{"compound": "Ag2LaSi2", "space_group": "P4/mmm, no. 123", "method": "r2SCAN", "resistivity times mean free path, ρλ (along c) [10⁻¹⁶ Ω m²]": 9.412}
{"compound": "LaCuNiP2", "space_group": "I-4m2, no. 119", "method": "r2SCAN", "resistivity times mean free path, ρλ (along c) [10⁻¹⁶ Ω m²]": 14.83}
{"compound": "Sc2In2C", "space_group": "R-3m, no. 166", "method": "PBEsol", "resistivity times mean free path, ρλ (along c) [10⁻¹⁶ Ω m²]": 42.03}
{"compound": "Sc2Zr2Ag", "space_group": "I4/mmm", "method": "r2SCAN", "resistivity times mean free path, ρλ (along c) [10⁻¹⁶ Ω m²]": 15.42}
{"compound": "Ta2B (ditantalum boride)", "space_group": "R3m, no. 160", "system": "with the lattice vectors of Zr2B", "method": "PBEsol", "resistivity times mean free path, ρλ (along c) [10⁻¹⁶ Ω m²]": 30.57}
{"compound": "SrCa2LaIr", "space_group": "P4/mmm, no. 123", "method": "r2SCAN", "resistivity times mean free path, ρλ (along c) [10⁻¹⁶ Ω m²]": 20.87}
{"compound": "InAl5", "space_group": "P4/mmm, no. 123", "method": "r2SCAN", "resistivity times mean free path, ρλ (along c) [10⁻¹⁶ Ω m²]": 6.418}
{"compound": "BaSrCu2Si2", "space_group": "P-3m1, no. 164", "method": "PBEsol", "resistivity times mean free path, ρλ (along c) [10⁻¹⁶ Ω m²]": 54.18}
{"compound": "HfTiTaN3", "space_group": "I4mm, no. 107", "method": "r2SCAN", "resistivity times mean free path, ρλ (along c) [10⁻¹⁶ Ω m²]": 73.79}
{"compound": "NbMo2", "space_group": "P4/mmm, no. 123", "method": "PBEsol", "resistivity times mean free path, ρλ (along c) [10⁻¹⁶ Ω m²]": 7.548, "Poisson's ratio (Hill average)": 0.322, "longitudinal speed of sound in a polycrystal [km/s]": 6.208, "transverse speed of sound in a polycrystal [km/s]": 3.183, "elastic Debye temperature [K]": 421.5}
{"compound": "NbRh2", "space_group": "P63/mmc, no. 194", "method": "r2SCAN", "resistivity times mean free path, ρλ (along c) [10⁻¹⁶ Ω m²]": 6.481}
{"compound": "W3Rh2Pt", "space_group": "P4/mmm, no. 123", "method": "PBEsol", "resistivity times mean free path, ρλ (along c) [10⁻¹⁶ Ω m²]": 17.80, "Poisson's ratio (Hill average)": 0.269, "longitudinal speed of sound in a polycrystal [km/s]": 5.582, "transverse speed of sound in a polycrystal [km/s]": 3.137, "elastic Debye temperature [K]": 424.7}
{"compound": "SrCuSi3", "space_group": "I4mm", "method": "PBEsol", "resistivity times mean free path, ρλ (along c) [10⁻¹⁶ Ω m²]": 53.64}
{"compound": "MgTaSb", "space_group": "P4/nmm, no. 129", "method": "r2SCAN", "resistivity times mean free path, ρλ (along c) [10⁻¹⁶ Ω m²]": 50.27}
{"compound": "Ba2Li", "space_group": "I4/mcm, no. 140", "method": "r2SCAN", "resistivity times mean free path, ρλ (along c) [10⁻¹⁶ Ω m²]": 26.32}
{"compound": "TiWAu", "space_group": "P-3m1, no. 164", "method": "r2SCAN", "resistivity times mean free path, ρλ (along c) [10⁻¹⁶ Ω m²]": 9.551}
{"compound": "Ba2Zn2SiAl", "space_group": "P-6m2", "method": "r2SCAN", "remark": "doubtful: two programs disagree under PBEsol", "resistivity times mean free path, ρλ (along c) [10⁻¹⁶ Ω m²]": 506.2}
{"compound": "PdAuSn", "space_group": "I4mm", "method": "r2SCAN", "resistivity times mean free path, ρλ (along c) [10⁻¹⁶ Ω m²]": 11.15}
{"compound": "MgZr2Pd3", "space_group": "P4/mmm, no. 123", "method": "r2SCAN", "resistivity times mean free path, ρλ (along c) [10⁻¹⁶ Ω m²]": 16.92}
{"compound": "BaZnGa", "space_group": "P4/nmm, no. 129", "method": "PBEsol", "resistivity times mean free path, ρλ (along c) [10⁻¹⁶ Ω m²]": 70.79, "Poisson's ratio (Hill average)": 0.240, "longitudinal speed of sound in a polycrystal [km/s]": 2.938, "transverse speed of sound in a polycrystal [km/s]": 1.719, "elastic Debye temperature [K]": 191.5}
{"compound": "SrAgIrGe2", "space_group": "I-4m2, no. 119", "method": "r2SCAN", "resistivity times mean free path, ρλ (along c) [10⁻¹⁶ Ω m²]": 15.41}
{"compound": "SrZnGa4", "space_group": "P6/mmm, no. 191", "method": "r2SCAN", "resistivity times mean free path, ρλ (along c) [10⁻¹⁶ Ω m²]": 20.79}
{"compound": "Ta3Nb2Rh", "space_group": "P4/mmm, no. 123", "method": "r2SCAN", "resistivity times mean free path, ρλ (along c) [10⁻¹⁶ Ω m²]": 16.26}
{"compound": "BaAgCuAs2", "space_group": "I-4m2", "method": "PBEsol", "resistivity times mean free path, ρλ (along c) [10⁻¹⁶ Ω m²]": 21.41}
{"compound": "BaLaCu2Zn2", "space_group": "P-3m1, no. 164", "method": "r2SCAN", "resistivity times mean free path, ρλ (along c) [10⁻¹⁶ Ω m²]": 27.38}
{"compound": "AgPd", "space_group": "P4/mmm", "system": "3 + 3 superlattice", "method": "r2SCAN", "resistivity times mean free path, ρλ (along c) [10⁻¹⁶ Ω m²]": 14.89}
{"compound": "Hf2Ta3Rh", "space_group": "R-3m", "method": "r2SCAN", "resistivity times mean free path, ρλ (along c) [10⁻¹⁶ Ω m²]": 16.41}
{"compound": "BaRuZnGe2", "space_group": "I-4m2, no. 119", "method": "r2SCAN", "resistivity times mean free path, ρλ (along c) [10⁻¹⁶ Ω m²]": 59.02}
{"compound": "RhPt", "space_group": "P4/mmm", "method": "r2SCAN", "resistivity times mean free path, ρλ (along c) [10⁻¹⁶ Ω m²]": 3.213}
{"compound": "Cu2AuSn2", "space_group": "P3m1, no. 156", "method": "r2SCAN", "resistivity times mean free path, ρλ (along c) [10⁻¹⁶ Ω m²]": 12.80}
{"compound": "LaNi3Si", "space_group": "P4mm, no. 99", "system": "with the lattice vectors of LaPd3Si", "method": "PBEsol", "resistivity times mean free path, ρλ (along c) [10⁻¹⁶ Ω m²]": 12.03}
{"compound": "Ta4Al", "space_group": "I4/m, no. 87", "method": "PBEsol", "resistivity times mean free path, ρλ (along c) [10⁻¹⁶ Ω m²]": 9.519}